crystal & space group & functional & plasma frequency [eV] & rms Fermi velocity [×10⁵ m/s] & resistivity times mean free path [×10⁻¹⁶ Ω m²] & lowest plasma frequency [eV] & highest plasma frequency [eV] & resistivity times mean free path along best axis [×10⁻¹⁶ Ω m²] \\
\hline
Nb$_2$W$_3$Mo$_2$ & No. 166 & r²SCAN & 6.51 & 7.90 & 9.61 & 6.18 & 6.67 & 9.41 \\